| formula | space group | case | theory | calculated VBM–CBM gap [eV] | measured |
|---|---|---|---|---|---|
| silicon carbide (SiC) | Pnnm | at 3 GPa | r²SCAN50 | 3.53 | SiC (α, P63mc) at ambient pressure: band gap = 3.03 eV |
| Mg3STe2 | P-3m1 | +2% biaxial strain in the (10-10) plane, other dimensions held | mTASK | 2.36 | - |